{"formula": "non-crystalline SiO₂ with 4.1 OH nm⁻², on which O-H* + MoOF₄ → O-MoOF₃* + HF has taken place", "case": "reaction MoOF3* + H2 → MoHOF2* + HF, in-plane cell area 1.45 nm²", "xc": "HSE06-D3(BJ)//r2SCAN+rVV10", "remark": "not checked against measurements; one patch of a glass that a learned potential made; the slab has a lower form", "ΔE‡ (from the adsorbed state) [eV]": 1.79, "ETS − E(separated reactants) [eV]": 1.67, "reaction energy from the separated reactants to the adsorbed products [eV]": 1.07, "ΔE_rxn (separated reactants → separated products) [eV]": 1.09, "by-product desorption energy [eV]": 0.02}
{"formula": "Si(100)-(2×1) slab fully H-capped at the dimers, one H per dimer atom", "case": "etch step (*Si)2(*SiH)SiH + HCl(g) → (*Si)2SiHCl + *SiH2 (HCl breaking the Si-Si dimer bond), 1.18 nm² slab cell", "xc": "rev-vdW-DF2//r2SCAN+rVV10", "remark": "r2SCAN+rVV10 missed its lab check on barriers", "ΔE‡ relative to the adsorbed state [eV]": 1.21, "transition-state energy vs. reactants at infinite separation [eV]": 1.08, "reverse barrier [eV]": 1.98, "overall barrier height, max(Ej − Ei) for state j after state i [eV]": 1.21}